DFT results

According to r²SCAN, orthorhombic Ti$_{4}$ZnN$_{2}$ [Cmcm, #63] has a ΔE$_{f}$ of -1.28 eV atom⁻¹.